Simulation summary

dissociation of Al(CH3CH(CH2)CH3)2Cl* into Al(CH3CH(CH2)CH3)2* and Cl* on Al/Ni-terminated NiAl(110)
functional: r²SCAN+rVV10//rev-vdW-DF2
remark: the same calculation in rev-vdW-DF2 missed its lab check; the saddle has no imaginary mode on a rigid slab
activation barrier from the adsorbed reactant: 0.20 eV
energy of the transition state relative to the gas-phase reactant: -1.46 eV

reaction Al(CH3)3* → Al(CH3)2* + CH3* on Al-terminated θ-CuAl2(001) precovered with 15.7 Al per nm², 1.46 nm² cell
functional: RPBE//rev-vdW-DF2
remark: the surface itself rearranges; an adsorbed state may be short-lived; the top lies below the separated reactants or products
activation barrier from the adsorbed reactant: -0.12 eV

reaction RhCp(CO)2* → RhCp(CO)* + CO* on Rh(111)
functional: rev-vdW-DF2
remark: this method missed its lab check; it probably has a faster way to split
activation barrier from the adsorbed reactant: 0.05 eV
energy of the transition state relative to the gas-phase reactant: -3.12 eV

the reaction MoCp(CO)2(NO)* → MoCp(CO)(NO)* + CO* on Mo(110) precovered with 1.1 (Cp) per nm², 1.75 nm² cell
functional: rev-vdW-DF2
remark: this method missed its lab check on clean surfaces' barriers; it may split as it lands; the barrier may be too high, as the path starts above the reactants' lowest state
activation barrier from the adsorbed reactant: 0.76 eV

surface reaction SiH2N(C(CH3)(NCH3))(CH3)(ads) → SiHN(C(CH3)(NCH3))(CH3)(ads) + H(ads) on Ru(10-15)
functional: r²SCAN+rVV10//rev-vdW-DF2
remark: the same calculation in rev-vdW-DF2 missed its lab check
activation barrier from the adsorbed reactant: 0.13 eV

CH3CCHCCH2(a) → CH3CCH(a) + CH2C(a), RhAl(110), Al/Rh termination
functional: optB88-vdW//rev-vdW-DF2
remark: the same calculation in rev-vdW-DF2 missed its lab check; the barrier may be too low, as DFT didn't follow the whole path
activation barrier from the adsorbed reactant: 1.26 eV

elementary step CH3CHCH* → CH2CHCH* + H* at the Ni/Si-terminated (111) surface of NiSi
functional: RPBE//rev-vdW-DF2
activation barrier from the adsorbed reactant: 1.65 eV

dissociation of H2O* into OH* and H* on Si-terminated hexagonal MoSi2(10-11)
functional: RPBE//rev-vdW-DF2
activation barrier from the adsorbed reactant: 0.47 eV
energy of the transition state relative to the gas-phase reactant: 0.45 eV

elementary step RuH(PF3)3* + * → Ru(PF3)3* + H* on RuAl(100) with Al termination
functional: RPBE//rev-vdW-DF2
activation barrier from the adsorbed reactant: 0.66 eV

surface reaction SiHOC(CH3)(CHC(CH3)(O))_ads → acac_ads + SiH_ads on Ir(211), acac: acetylacetonate
functional: r²SCAN+rVV10//rev-vdW-DF2
remark: the same calculation in rev-vdW-DF2 missed its lab check
activation barrier from the adsorbed reactant: 0.56 eV

elementary step Ir(C2H5)(CO)3* → Ir(C2H4)(CO)3* + H* at the Al/Ir-terminated (110) surface of IrAl
functional: rev-vdW-DF2
remark: this method missed its lab check
activation barrier from the adsorbed reactant: 0.84 eV

elementary step SiIOH* + * → SiOH* + I* on Mo3Si(110) with Si termination
functional: RPBE//rev-vdW-DF2
activation barrier from the adsorbed reactant: 0.17 eV